DFT results

Compound  Space group  Case  Functional  Result
W<sub>5</sub>TcAs<sub>12</sub>  P-1  -  r2SCAN meta-GGA  bulk elastic modulus 154 GPa
Li<sub>2</sub>Cr<sub>2</sub>O<sub>7</sub> (lithium bichromate)  P2<sub>1</sub>/c  -  r2SCAN+rVV10  shear modulus 30 GPa; Young's modulus 74 GPa
Cd3Sb2I6  P-3m1  -  r2SCAN+rVV10  V/N 35.8 Å³/atom
ZnIn<sub>2</sub>SiN<sub>4</sub>  Pmn2<sub>1</sub>  -  DD-RSH-CAM with spin-orbit coupling  theoretical VBM–CBM gap 2.63 eV
LaGdUO6  P21/m  ion: O, by: vacancy, directions: 1  a search for hops corrected in HSE06 (with a learned potential, which alone relaxed some or all structures)  O vacancy migration barrier along the lowest-energy path (HSE06) 0.06 eV
Ga<sub>4</sub>Ti<sub>7</sub>O<sub>16</sub>  R-3m  -  r2SCAN meta-GGA  ρ<sub>calc</sub> 4.92 g/cc; E<sub>hull</sub> (compound itself excluded from the hull) 127 meV atom⁻¹; cohesive energy (E<sub>coh</sub>) 6.04 eV atom⁻¹; density of states at the Fermi level 0.13 per eV per atom
YCdAsSe  P-3  -  r2SCAN+rVV10  enthalpy of formation -1.22 eV atom⁻¹
Zr2GeO2S  P4/nmm  -  r2SCAN meta-GGA  ρ<sub>calc</sub> 5.99 g/cc; E<sub>hull</sub> (compound itself excluded from the hull) 176 meV atom⁻¹; cohesive energy (E<sub>coh</sub>) 6.33 eV atom⁻¹; density of states at the Fermi level 0.38 per eV per atom
antiperovskite Ba3SnO  Pm-3m  (211) surface  r2SCAN+rVV10  work function Φ 2.15 eV
(0001) Nb<sub>16</sub>Sn<sub>5</sub>C<sub>12</sub> surface  P-6m2  -  r2SCAN meta-GGA  γ<sub>surf</sub> 0.20 J m-2
(10-13) Mo<sub>3</sub>N<sub>2</sub> surface  P6<sub>3</sub>/mmc  -  r2SCAN meta-GGA  work function Φ 4.44 eV
(11-20) Al<sub>5</sub>GeP<sub>4</sub> surface  R3m  -  r2SCAN meta-GGA  work function Φ 4.76 eV
Al<sub>7</sub>RuNbSi<sub>15</sub>O<sub>42</sub>(O<sub>2</sub>)<sub>3</sub>  P1  -  r2SCAN+rVV10  largest atomic magnetic moment 1.98 μ_B; magnetization 0.05 T
Ba<sub>11</sub>Bi<sub>4</sub>Te<sub>5</sub>  Cc  -  HSE06 hybrid DFT  theoretical VBM–CBM gap 1.59 eV
In4Se5S  I-4m2  -  HSE06 hybrid DFT  theoretical smallest direct gap 1.19 eV
Ti<sub>5</sub>V<sub>2</sub>B<sub>6</sub>C<sub>3</sub>  Cmmm  -  r2SCAN meta-GGA  V/N 9.3 Å³/atom
AgCuSiS3  Cc  -  HSE06 hybrid DFT  magnetic moment 0.00 μB per atom
MgInAsTe  P-3m1  -  r2SCAN+rVV10  enthalpy of formation -0.52 eV atom⁻¹
GdZn<sub>3</sub>N<sub>16</sub>H<sub>32</sub>SeCl<sub>7</sub>  Pm  -  a learned potential, harmonic, on a structure that the potential relaxed and DFT didn't  lowest Γ-point optical phonon frequency from a machine-learned potential (negative if imaginary) 47 cm⁻¹; MLIP highest zone-center phonon frequency without the non-analytical correction 3512 cm⁻¹; lowest phonon frequency at cell-doubling wavevectors from a machine-learning potential (negative if imaginary) 26 cm⁻¹; largest imaginary phonon frequency from a machine-learning potential (given as negative, 0 if none) 0 cm⁻¹; phonon ω<sub>max</sub> (MLIP) 3514 cm⁻¹; MLIP-predicted mean phonon wavenumber 1166 cm⁻¹
Al<sub>18</sub>AsN<sub>17</sub>  I-42d  -  r2SCAN meta-GGA  bulk elastic modulus 196 GPa
Y<sub>4</sub>Hf<sub>5</sub>N<sub>10</sub>  P2/m  -  DFT-LDA  V/N 13.0 Å³/atom
(001) Pd<sub>16</sub>B<sub>3</sub> surface  C2/c  -  r2SCAN meta-GGA  γ<sub>surf</sub> 1.63 J m-2
Li<sub>6</sub>MgCd<sub>3</sub>Sb<sub>2</sub>O<sub>12</sub>  P2  -  r2SCAN meta-GGA  bulk elastic modulus 107 GPa
RbGaPo<sub>2</sub>  C2/c  -  HSE06 hybrid DFT  theoretical smallest direct gap 1.90 eV; theoretical band gap including spin-orbit coupling 1.12 eV; ρ<sub>calc</sub> 5.60 g/cc; E<sub>hull</sub> (compound itself excluded from the hull) 14 meV atom⁻¹